Computed values

- CuAu₃Ag₂Zn₈ (Pm, #6): PET-OMat-S (machine-learned potential) Hill-averaged shear modulus G_H 19.65 GPa, E_Hill 54.75 GPa, highest Γ-point phonon frequency of the simulation cell 199.9 cm-1, Poisson's ratio (Voigt–Reuss–Hill average) 0.393, longitudinal sound velocity v_l (polycrystalline) 3.364 km/s, shear sound speed (polycrystalline) 1.411 km/s